DFT results

We ran Boltzmann equation in PET-MAD, on a structure that the potential relaxed and DFT didn't on monoclinic Rb₂HgZn₂GeTe₆ (C2/c) (temperature: 300) and found that its relative coherence contribution to the lattice thermal conductivity at 300 K (BTE, machine-learned potential) is 43.32 %, its proportion of heat-carrying phonon scattering due to 4-phonon interactions at 300 K (Peierls-Boltzmann equation, machine-learning force field) is 14.1 %, its κ-weighted median phonon MFP (MLIP, BTE, 300 K) is 12.5 nm, its a-axis lattice thermal conductivity at 300 K (BTE, machine-learned potential) is 0.40 W/m-K, its κ_lat along the b axis at 300 K from the phonon Boltzmann equation with a machine-learned potential is 0.32 W/m-K and its κ_L,c(300 K) from MLIP + phonon BTE is 0.22 W/m-K.

When tetragonal MgCd₂Sb₆ (I4₁22) (temperature: 300) is calculated with Boltzmann equation in PET-MAD, on a structure that the potential relaxed and DFT didn't, the relative coherence contribution to the lattice thermal conductivity at 300 K (BTE, machine-learned potential) is 10.75 %, the proportion of heat-carrying phonon scattering due to 4-phonon interactions at 300 K (Peierls-Boltzmann equation, machine-learning force field) is 14.2 %, the κ-weighted median phonon MFP (MLIP, BTE, 300 K) is 40.9 nm, the a-axis lattice thermal conductivity at 300 K (BTE, machine-learned potential) is 1.11 W/m-K, the κ_lat along the b axis at 300 K from the phonon Boltzmann equation with a machine-learned potential is 1.11 W/m-K and the κ_L,c(300 K) from MLIP + phonon BTE is 1.67 W/m-K.

We ran Boltzmann equation in PET-MAD, on a structure that the potential relaxed and DFT didn't on monoclinic MgAl₂SiN₄ (Pc) (temperature: 300) and found that its relative coherence contribution to the lattice thermal conductivity at 300 K (BTE, machine-learned potential) is 0.30 %, its proportion of heat-carrying phonon scattering due to 4-phonon interactions at 300 K (Peierls-Boltzmann equation, machine-learning force field) is 1.9 %, its κ-weighted median phonon MFP (MLIP, BTE, 300 K) is 231.9 nm, its a-axis lattice thermal conductivity at 300 K (BTE, machine-learned potential) is 96.22 W/m-K, its κ_lat along the b axis at 300 K from the phonon Boltzmann equation with a machine-learned potential is 90.75 W/m-K and its κ_L,c(300 K) from MLIP + phonon BTE is 94.98 W/m-K.

We ran Boltzmann equation in PET-MAD, on a structure that the potential relaxed and DFT didn't on orthorhombic HgCdZnS₃ (Imm2) (temperature: 300) and found that its relative coherence contribution to the lattice thermal conductivity at 300 K (BTE, machine-learned potential) is 8.74 %, its proportion of heat-carrying phonon scattering due to 4-phonon interactions at 300 K (Peierls-Boltzmann equation, machine-learning force field) is 26.9 %, its κ-weighted median phonon MFP (MLIP, BTE, 300 K) is 7.5 nm, its a-axis lattice thermal conductivity at 300 K (BTE, machine-learned potential) is 1.78 W/m-K, its κ_lat along the b axis at 300 K from the phonon Boltzmann equation with a machine-learned potential is 1.79 W/m-K and its κ_L,c(300 K) from MLIP + phonon BTE is 0.61 W/m-K.

We ran Boltzmann equation in PET-MAD, on a structure that the potential relaxed and DFT didn't on cubic CdS₂ (Pa-3) (temperature: 300) and found that its relative coherence contribution to the lattice thermal conductivity at 300 K (BTE, machine-learned potential) is 6.00 %, its proportion of heat-carrying phonon scattering due to 4-phonon interactions at 300 K (Peierls-Boltzmann equation, machine-learning force field) is 7.0 %, its κ-weighted median phonon MFP (MLIP, BTE, 300 K) is 58.2 nm, its a-axis lattice thermal conductivity at 300 K (BTE, machine-learned potential) is 3.00 W/m-K, its κ_lat along the b axis at 300 K from the phonon Boltzmann equation with a machine-learned potential is 3.00 W/m-K and its κ_L,c(300 K) from MLIP + phonon BTE is 3.00 W/m-K.

When rhombohedral GaAlP₂ (R3m) (temperature: 300) is calculated with Boltzmann equation in PET-MAD, on a structure that the potential relaxed and DFT didn't, the relative coherence contribution to the lattice thermal conductivity at 300 K (BTE, machine-learned potential) is 0.43 %, the proportion of heat-carrying phonon scattering due to 4-phonon interactions at 300 K (Peierls-Boltzmann equation, machine-learning force field) is 7.2 %, the κ-weighted median phonon MFP (MLIP, BTE, 300 K) is 286.9 nm, the a-axis lattice thermal conductivity at 300 K (BTE, machine-learned potential) is 54.06 W/m-K, the κ_lat along the b axis at 300 K from the phonon Boltzmann equation with a machine-learned potential is 54.06 W/m-K and the κ_L,c(300 K) from MLIP + phonon BTE is 42.34 W/m-K.

We ran Boltzmann equation in PET-MAD, on a structure that the potential relaxed and DFT didn't on ZnBe2O3 (Imm2) (temperature: 300) and found that its relative coherence contribution to the lattice thermal conductivity at 300 K (BTE, machine-learned potential) is 0.58 %, its proportion of heat-carrying phonon scattering due to 4-phonon interactions at 300 K (Peierls-Boltzmann equation, machine-learning force field) is 3.8 %, its κ-weighted median phonon MFP (MLIP, BTE, 300 K) is 118.7 nm, its a-axis lattice thermal conductivity at 300 K (BTE, machine-learned potential) is 52.66 W/m-K, its κ_lat along the b axis at 300 K from the phonon Boltzmann equation with a machine-learned potential is 29.85 W/m-K and its κ_L,c(300 K) from MLIP + phonon BTE is 36.36 W/m-K.

We ran Boltzmann equation in PET-MAD, on a structure that the potential relaxed and DFT didn't on orthorhombic NaCuO₂ (Cmcm) (temperature: 300) and found that its relative coherence contribution to the lattice thermal conductivity at 300 K (BTE, machine-learned potential) is 4.34 %, its proportion of heat-carrying phonon scattering due to 4-phonon interactions at 300 K (Peierls-Boltzmann equation, machine-learning force field) is 14.5 %, its κ-weighted median phonon MFP (MLIP, BTE, 300 K) is 10.2 nm, its a-axis lattice thermal conductivity at 300 K (BTE, machine-learned potential) is 4.05 W/m-K, its κ_lat along the b axis at 300 K from the phonon Boltzmann equation with a machine-learned potential is 4.55 W/m-K and its κ_L,c(300 K) from MLIP + phonon BTE is 18.44 W/m-K.

We ran Boltzmann equation in PET-MAD, on a structure that the potential relaxed and DFT didn't on MgZr2Ge2B2O12 (R-3) (temperature: 300) and found that its relative coherence contribution to the lattice thermal conductivity at 300 K (BTE, machine-learned potential) is 5.83 %, its proportion of heat-carrying phonon scattering due to 4-phonon interactions at 300 K (Peierls-Boltzmann equation, machine-learning force field) is 2.6 %, its κ-weighted median phonon MFP (MLIP, BTE, 300 K) is 28.1 nm, its a-axis lattice thermal conductivity at 300 K (BTE, machine-learned potential) is 9.30 W/m-K, its κ_lat along the b axis at 300 K from the phonon Boltzmann equation with a machine-learned potential is 9.30 W/m-K and its κ_L,c(300 K) from MLIP + phonon BTE is 3.75 W/m-K.

We ran Boltzmann equation in PET-MAD, on a structure that the potential relaxed and DFT didn't on rhombohedral HgHfB₂O₆ (R-3) (temperature: 300) and found that its relative coherence contribution to the lattice thermal conductivity at 300 K (BTE, machine-learned potential) is 6.21 %, its proportion of heat-carrying phonon scattering due to 4-phonon interactions at 300 K (Peierls-Boltzmann equation, machine-learning force field) is 9.1 %, its κ-weighted median phonon MFP (MLIP, BTE, 300 K) is 13.3 nm, its a-axis lattice thermal conductivity at 300 K (BTE, machine-learned potential) is 4.24 W/m-K, its κ_lat along the b axis at 300 K from the phonon Boltzmann equation with a machine-learned potential is 4.24 W/m-K and its κ_L,c(300 K) from MLIP + phonon BTE is 3.12 W/m-K.

When orthorhombic NiGaAlO₄ (Imma) (temperature: 300) is calculated with Boltzmann equation in PET-OMat, on a structure that the potential relaxed and DFT didn't, the relative coherence contribution to the lattice thermal conductivity at 300 K (BTE, machine-learned potential) is 1.33 %, the proportion of heat-carrying phonon scattering due to 4-phonon interactions at 300 K (Peierls-Boltzmann equation, machine-learning force field) is 2.2 %, the κ-weighted median phonon MFP (MLIP, BTE, 300 K) is 149.1 nm, the a-axis lattice thermal conductivity at 300 K (BTE, machine-learned potential) is 33.58 W/m-K, the κ_lat along the b axis at 300 K from the phonon Boltzmann equation with a machine-learned potential is 31.07 W/m-K and the κ_L,c(300 K) from MLIP + phonon BTE is 34.70 W/m-K.

We ran Boltzmann equation in PET-MAD, on a structure that the potential relaxed and DFT didn't on tetragonal MgTa₂O₆ (P4₂/mnm) (temperature: 300) and found that its relative coherence contribution to the lattice thermal conductivity at 300 K (BTE, machine-learned potential) is 17.03 %, its proportion of heat-carrying phonon scattering due to 4-phonon interactions at 300 K (Peierls-Boltzmann equation, machine-learning force field) is 15.2 %, its κ-weighted median phonon MFP (MLIP, BTE, 300 K) is 7.0 nm, its a-axis lattice thermal conductivity at 300 K (BTE, machine-learned potential) is 3.70 W/m-K, its κ_lat along the b axis at 300 K from the phonon Boltzmann equation with a machine-learned potential is 3.70 W/m-K and its κ_L,c(300 K) from MLIP + phonon BTE is 3.81 W/m-K.

We ran Boltzmann equation in PET-MAD, on a structure that the potential relaxed and DFT didn't on Al4CON2 (I-42m) (temperature: 300) and found that its relative coherence contribution to the lattice thermal conductivity at 300 K (BTE, machine-learned potential) is 0.36 %, its proportion of heat-carrying phonon scattering due to 4-phonon interactions at 300 K (Peierls-Boltzmann equation, machine-learning force field) is 3.4 %, its κ-weighted median phonon MFP (MLIP, BTE, 300 K) is 79.4 nm, its a-axis lattice thermal conductivity at 300 K (BTE, machine-learned potential) is 89.88 W/m-K, its κ_lat along the b axis at 300 K from the phonon Boltzmann equation with a machine-learned potential is 89.88 W/m-K and its κ_L,c(300 K) from MLIP + phonon BTE is 84.86 W/m-K.

When rhombohedral Ca₃Mg₂P₂S₂ (R-3m) (temperature: 300, grain: 20) is calculated with Boltzmann equation in PET-MAD, on a structure that the potential relaxed and DFT didn't, the relative coherence contribution to the lattice thermal conductivity at 300 K (BTE, machine-learned potential) is 3.43 %, the proportion of heat-carrying phonon scattering due to 4-phonon interactions at 300 K (Peierls-Boltzmann equation, machine-learning force field) is 11.0 %, the κ-weighted median phonon MFP (MLIP, BTE, 300 K) is 20.7 nm, the a-axis lattice thermal conductivity at 300 K (BTE, machine-learned potential) is 7.97 W/m-K, the κ_lat along the b axis at 300 K from the phonon Boltzmann equation with a machine-learned potential is 7.97 W/m-K and the κ_L,c(300 K) from MLIP + phonon BTE is 6.20 W/m-K.

When BaCuGe2O6 (Pbca) (temperature: 300) is calculated with Boltzmann equation in PET-OMat, on a structure that the potential relaxed and DFT didn't, the relative coherence contribution to the lattice thermal conductivity at 300 K (BTE, machine-learned potential) is 37.63 %, the proportion of heat-carrying phonon scattering due to 4-phonon interactions at 300 K (Peierls-Boltzmann equation, machine-learning force field) is 11.5 %, the κ-weighted median phonon MFP (MLIP, BTE, 300 K) is 8.5 nm, the a-axis lattice thermal conductivity at 300 K (BTE, machine-learned potential) is 1.03 W/m-K, the κ_lat along the b axis at 300 K from the phonon Boltzmann equation with a machine-learned potential is 1.26 W/m-K and the κ_L,c(300 K) from MLIP + phonon BTE is 1.52 W/m-K.

We ran Boltzmann equation in PET-MAD, on a structure that the potential relaxed and DFT didn't on rhombohedral Be₇Al₂SiB₂O₁₅ (R3m) (temperature: 300, grain: 20) and found that its relative coherence contribution to the lattice thermal conductivity at 300 K (BTE, machine-learned potential) is 5.15 %, its proportion of heat-carrying phonon scattering due to 4-phonon interactions at 300 K (Peierls-Boltzmann equation, machine-learning force field) is 2.4 %, its κ-weighted median phonon MFP (MLIP, BTE, 300 K) is 40.2 nm, its a-axis lattice thermal conductivity at 300 K (BTE, machine-learned potential) is 20.11 W/m-K, its κ_lat along the b axis at 300 K from the phonon Boltzmann equation with a machine-learned potential is 20.11 W/m-K and its κ_L,c(300 K) from MLIP + phonon BTE is 7.09 W/m-K.